First-principles data

* (010) In2Sr4PN surface (Amm2), 5.9 Å film: DFT (PBE) work function 3.01 eV
* Zn3AlGa4 (Imm2): DFT (PBE) mean distance from Zn to its 7 nearest neighbours 2.746 Å
* rock-salt CsCl (Fm-3m), (001) surface, 6.9 Å film: DFT (PBEsol) mean distance to the nearest neighbour 3.369 Å, distance between the film's outermost nuclei 3.412 Å, shortest distance between two atoms 3.369 Å
* RhSi (P21/c): DFT-LDA density of states within about 0.2 eV of the Fermi level 0.095 states/eV per atom
* Ta2NbGe6 (C222): DFT (PBE) volume 16.4 Å³ per atom
* Cd2SeS (P-4m2): B3LYP (remark: doubtful: it includes the strain energy of another functional's geometry) energy of mixing from CdSe and CdS in the F-43m structure 6.181 meV/atom
* (110) antifluorite Na2Te surface, 10.4 Å film: DFT-LDA electron affinity 2.92 eV
* (001) GaTaAs surface (C2), 18.0 Å film: DFT (PBEsol) mean distance to the nearest neighbour 2.588 Å, distance between the film's outermost nuclei 16.43 Å, shortest distance between two atoms 2.535 Å
* ordered In0.5Ga0.5Se (P-3m1), two-dimensional structure, 2 layers: PBE+D3(BJ) ionization potential 5.48 eV
* AlIn2GaP4 (P-42m): CHGNet 0.3.0 (machine-learned potential) volume 23.0 Å³ per atom
* Sn2SiGe3 (Cm): PET-OMat-S (machine-learned potential) shear modulus (Hill average) 34.10 GPa, Young's modulus (Hill average) 83.68 GPa
* KNO3 (R3m), (11-20) surface, 11.0 Å film: DFT (PBE) ionization potential 5.97 eV
* ordered Zn0.25Cd0.75S (Cm), neutral sulfur-on-cadmium antisite defect (site 2 of 3), 32-atom cell: HSE06@PBE theoretical widest gap near the Fermi level 1.876 eV, theoretical gap between filled and empty levels 1.876 eV
* Al3Ga3As2P4 (Cm): SevenNet-l3i5 (machine-learned potential) volume 21.6 Å³ per atom
* Sc5YN6 (C2/m), neutral nitrogen vacancy (next to 6 Sc), 36-atom cell, from the pure elements: PET-OMAD-S (machine-learned potential) defect formation energy 3.77 eV
* (111) fluorite-type Sn2Pt surface, 14.9 Å film: WC surface energy 0.73 J/m²